Calculated properties

At the PBEsol level, diffusion of the Ti self-interstitial along the (011) twin boundary in C54 TiSi2 (with a the shortest axis and c the longest) (remark: not checked against measurements) shows a segregation energy from the same defect in bulk TiSi2 (negative if bound) of -1.85 eV.

At the r2SCAN+rVV10 level, diffusion of the Ti self-interstitial along the coincidence interface of C54 TiSi2(001) with two sheets of graphene (matched at 1:4 surface cells, rotated by 0.1°, graphene strained by -2.8% and -3.4%, with a the shortest axis and c the longest) (remark: the same calculation in r2SCAN missed its lab check; an idealized interface; the defect's lowest form includes an antisite, and might come apart) shows a segregation energy from the same defect in bulk TiSi2 (negative if bound) of -3.64 eV.